crystal & space group & case & functional & remark & result \\
\hline
VCoAs & Pnma & Zr$_\text{V}$, on 1 of 8 sublattice sites & DFT-PBEsol & - & density of states within about 0.4 eV of the Fermi level 0.869 states/eV per atom; spin polarisation near the Fermi level 18.73 %; net spin moment of the cell 5.38 μB; largest spin moment on one atom 0.707 μB \\
Cs2CuAuCl6 & I4/mmm & O substituting for Cl (next to 1 Au), 1 in 18 & DFT-PBEsol & - & net spin moment of the cell 1 μB; largest spin moment on one atom 0.426 μB \\
Mg5Al9 & R-3m & Si substituting for Al (site 1 of 3), 1 in 36 & DFT (r2SCAN) & - & density of states within about 0.4 eV of the Fermi level 0.388 states/eV per atom \\
Mg$_{2}$Pt$_{3}$Pd$_{8}$ (010) surface & P$\bar{1}$ & film 17.7 angstroms in thickness & DFT-PBEsol & - & surface energy 1.9 J/m2 \\
SrAg2GaGe & I4mm & neutral Ge interstitial, 25-atom cell & hybrid DFT (HSE06) & - & density of states within about 0.4 eV of the Fermi level 0.279 states/eV per atom \\
LiLa$_{2}$TaO$_{6}$ (11$\bar{2}$0) surface & R$\bar{3}$ & film 8.5 angstroms in thickness & HISS+SOC & doubtful: it includes the strain energy of another functional's geometry & surface energy 1.0 J/m2 \\
V2PdAgS4 & P-3m1 & (11-20) surface, 4.7 Å film & r²SCAN+rVV10 & doubtful: it includes the strain energy of another functional's geometry & surface energy 1.3 J/m2 \\
Ta$_{2}$Mo$_{3}$ & I4/mmm & - & AM05 & - & density of states within about 0.4 eV of the Fermi level 0.559 states/eV per atom \\
In$_{4}$P$_{2}$AsSb & Cm & Ge$_\text{P}$ (site 3 of 4), on 1 of 8 sublattice sites & DFT (r2SCAN) & - & lattice constant a 28.52 Å; lattice constant b 4.298 Å; lattice constant c 7.548 Å; mean distance from the doped site to its 4 nearest neighbours 2.600 Å; change in volume per atom 0.677 % \\
RuPtP & - & (110) film, thickness ≈ 8 Å, Au substituted for the outermost Pt & DFT (LDA) & - & work function 5.1 eV \\
SnGe$_{2}$C & P$\bar{6}$m2 & V$_\text{Ge}$ (q = 0) (next to 1 C), vs. pure elements, 32 atoms/cell & DFT (LDA) & doubtful: it includes the strain energy of another functional's geometry & defect formation energy 2.0 eV \\
Rh$_{2}$Ni$_{2}$AsP & P4mm & Sb$_\text{As}$, on 1 of 4 sublattice sites & AM05 & doubtful: it includes the strain energy of another functional's geometry & substitution energy 0.7 eV \\
BiCoO3 & Pnma & (100) surface, 10.9 Å film & r²SCAN+rVV10 & - & surface energy 1.3 J/m2 \\
Cs$_{2}$RhF$_{4}$Cl$_{2}$ & I4/mmm & Cl$_\text{i}$ (q = 0), vs. pure elements, 36 atoms/cell & MS1 & doubtful: it includes the strain energy of another functional's geometry & defect formation energy 1.3 eV \\
ScPtAl & Pnma & Sc$_\text{Pt}$ (q = 0), supercell of 24 atoms & AM05 & - & density of states within about 0.4 eV of the Fermi level 0.619 states/eV per atom \\
La$_{2}$PtAl & R3m & - & hybrid DFT (HSE06) & - & density of states within about 0.4 eV of the Fermi level 0.667 states/eV per atom \\
Nb4N5 & I4/m & (110) surface, 19.3 Å film & WC & doubtful: it includes the strain energy of another functional's geometry & surface energy 2.5 J/m2 \\
ordered WS$_{1.5}$Te$_{0.5}$ & Cm & sheet, 3-layer-thick film & DFT (LDA) & doubtful & electron affinity 5.9 eV \\
Fe$_{2}$Co$_{2}$Ni$_{3}$Au$_{5}$ & Cm & - & hybrid DFT (HSE06) & - & calculated band gap 0.0 eV \\
Ni$_{8}$Ga$_{2}$Sb (001) surface & C2/m & film 16.4 angstroms in thickness & DFT-PBEsol & - & work function 4.6 eV \\
Co$_{2}$Pt$_{3}$NiCu$_{2}$ & P$\bar{1}$ & - & DFT (r2SCAN) & - & density of states within about 0.4 eV of the Fermi level 0.721 states/eV per atom; spin polarisation near the Fermi level -55.21 %; largest spin moment on one atom 2.089 μB \\
Rb4Zn2PbSn & Amm2 & neutral Sn vacancy, 32-atom cell & DFT (r2SCAN) & - & mean outward shift of the defect site's first shell of neighbours -0.210 Å; largest shift of a host atom 0.458 Å \\
IrSn & P$\bar{3}$m1 & Zr$_\text{Sn}$, on 1 of 18 sublattice sites & hybrid DFT (HSE06) & - & density of states within about 0.4 eV of the Fermi level 0.309 states/eV per atom \\
CrFe$_{2}$GaC & P4/mmm & V$_\text{C}$ (q = 0), vs. pure elements, 30 atoms/cell & r²SCAN+rVV10 & - & defect formation energy 0.1 eV \\
Nb$_{5}$WC$_{3}$N$_{3}$ & P3m1 & V$_\text{C}$ (q = 0) (site 1 of 3), vs. pure elements, 48 atoms/cell & hybrid DFT (HSE06) & doubtful: it includes the strain energy of another functional's geometry & defect formation energy 1.2 eV \\
PdPt$_{7}$Sn & Imm2 & - & SevenNet-l3i5 (machine-learned potential) & - & shear modulus (Hill average) 42.89 GPa; Young's modulus (Hill average) 120.6 GPa; highest zone-centre vibration of the computed cell 160.4 cm⁻¹; energy of mixing from Pd8Sn and Pt8Sn in the I4/mmm structure -2.357 meV/atom; Poisson's ratio (Hill average) 0.406; longitudinal speed of sound in a polycrystal 3.862 km/s \\
BaAuZn$_{2}$Ge & I4mm & Zn$_\text{Ge}$ (q = 0), supercell of 25 atoms & r²SCAN+SOC & - & density of states within about 0.4 eV of the Fermi level 0.361 states/eV per atom \\
Ti$_{4}$P$_{5}$ & I4/m & - & DFT-PBEsol & - & energy of formation -1.0 eV/atom \\
disilicon carbide & I$\bar{4}$m2 & Ga$_\text{Si}$ (next to 4 C), on 1 of 20 sublattice sites & TM & - & density of states within about 0.4 eV of the Fermi level 0.161 states/eV per atom \\
Zr2ZnGa3 & R-3m & Ti substituting for Zr, 1 in 8 & hybrid DFT (HSE06) & - & substitution energy 0.7 eV \\
Ti$_{3}$InAl$_{2}$ (110) surface & P4/mmm & film 6.1 angstroms in thickness & DFT-PBEsol & - & surface energy 1.7 J/m2 \\
SrMnNiGe2 & I-4m2 & - & DFT (r2SCAN) & - & volume 19 Å³/atom \\